- Yb3Si5 (P31m), Sn substituting for Si (3-fold site), 1 in 15: PET-OMat-S (machine-learned potential) substitution energy 0.59 eV
- SnSiGe2 (Pmc21), point defect Nb_Sn (site 2 of 2), 1 in 8: r2SCAN meta-GGA substitution energy 1.96 eV
- K2CaHfSe4 (P2/m), point defect Sr_K (site 2 of 2), 1 in 8: vdW-DF2 (remark: doubtful: it includes the strain energy of another functional's geometry) substitution energy -1.07 eV
- Ga2Al3P5 (I-4m2), point defect Ga_Al^0 (site 2 of 2), 50-atom cell, from the pure elements: r²SCAN+D4 energy of formation 0.43 eV
- BaLaAsSe (R3m): MACE-MPA-0 (machine-learned potential) single-crystal elastic constant C44 36.88 GPa, Poisson's ratio (Hill) 0.247, polycrystalline longitudinal sound velocity 4.067 km s⁻¹, speed of sound (shear waves, polycrystal) 2.357 km s⁻¹, elastic-constant Debye temperature TD 242.0 K
- Fr4IrO4 (C2/m): r2SCAN meta-GGA (remark: not the ground state) length of lattice vector a 10.82 Å, b-axis lattice constant 6.811 Å, lattice parameter c 6.965 Å
- TiPd2, (001) thin film, about 9 Å thick, with Co for the outermost Pd: r2SCAN meta-GGA (remark: doubtful) net magnetic moment μ 0.15 μB/atom
- Rb5Co2O4 (P-1), point defect Ni_Co (3-fold site), 1 in 8: r²SCAN0 (remark: doubtful) computed maximum bandgap in the neighbourhood of the Fermi energy 3.311 eV
- NbRuCoNi (Pmmm): GGA-PBEsol length of lattice vector a 3.656 Å, b-axis lattice constant 3.713 Å, lattice parameter c 3.724 Å
- CaZnSi (P63/mmc), point defect Cu_Zn, 1 in 8: GGA-PBEsol substitution energy 0.05 eV
- Ta4VMoC4 (P-1): r²SCAN+SOC electronic density of states near the Fermi level (within about 0.4 eV) 0.556 states/eV per atom
- Cd4SSe3 (Amm2), point defect S_Se^0 (site 1 of 2), 32-atom cell: HSE06 hybrid DFT computed maximum bandgap in the neighbourhood of the Fermi energy 1.567 eV, computed electronic gap between occupied and empty levels 1.567 eV